Computed values

Task: estimate the Tersoff (force field) result for rhombohedral ordered Ge0.9Si0.1 (space group R3m) (+2% uniaxial strain along [11-20], other dimensions held).
Answer: energy difference ΔE with respect to the unstrained lattice 4.316 meV per atom and tension-positive uniaxial stress 3.078 GPa

Task: estimate the CHGNet 0.3.0 (machine-learned potential) result for C15 YFe2 (space group Fd-3m) (-1.5% biaxial strain in the (111) plane).
Answer: energy difference ΔE with respect to the unstrained lattice 3.606 meV per atom and direction-averaged in-plane stress σip (positive for tension) -2.282 GPa

Q: What does vdW-DF-cx give for CdHgSSe (space group Pmm2) (+3.6% biaxial strain in the (001) plane, other dimensions held)?
A: The energy difference ΔE with respect to the unstrained lattice is 26.62 meV per atom and the direction-averaged in-plane stress σip (positive for tension) is 4.096 GPa.

Q: What does rigid-ion Morse (force field) give for tetragonal ordered Sn0.5Ge0.5O2 (space group P-421m) (+4.5% shear strain between [001] and [110])?
A: The energy difference ΔE with respect to the unstrained lattice is 9.442 meV per atom and the shear component of the stress tensor is 6.330 GPa.